Simulation summary

amorphous InGaZnO4 of low density (4.75 g/cm³), Zn atom (bonded to 4 O; 3.88 Å from the defect) at interstitial H (charge +1; as a hydroxyl; nearest metals In at 2.6 Å, In at 2.6 Å, In at 3.0 Å, Ga at 3.0 Å and Zn at 3.3 Å) by r2SCAN (remark: such values missed their lab check; a learned potential made the glass) -> ⁶⁷Zn quadrupolar coupling constant C_Q -26.8 MHz, EFG asymmetry parameter η 0.79